Simulation summary

YScAs [P4/nmm], (100) surface, 8.1 Å film | MS-PBEl | calculated band gap: 0.00 eV
V8Pd [I4/mmm] | PET-OMat-S (machine-learned potential) | formation energy: -0.09 eV per atom
Ag5Cu [P4/mmm] | SOGGA | density of states within about 0.2 eV of the Fermi level: 0.276 states/eV per atom
Mg6AlO8 [Fm-3m], neutral O vacancy (V_O) (6-fold site), 60-atom cell, μi = μi(pure element) | AM05 (remark: doubtful: it includes the strain energy of another functional's geometry) | formation energy: 2.26 eV
ScMo2Al3In [Fmm2] | r2SCAN meta-GGA | formation energy: -0.29 eV per atom
bixbyite Gd2O3, Zr dopant on a Gd site (Zr_Gd) (site 1 of 2), sublattice concentration 1/16 | HSE06 hybrid DFT (remark: doubtful) | net spin moment of the cell: 104.5 μB | largest spin moment on one atom: 6.845 μB
Zr3NbTe8 [R-3m], sheet, 1 layer | HSE06+D3(BJ) (remark: doubtful) | density of states within about 0.2 eV of the Fermi level: 0.190 states/eV per atom
Ni2AuIn [I-4m2], (100) surface, 5.7 Å film | r2SCAN meta-GGA | surface energy: 1.52 J/m²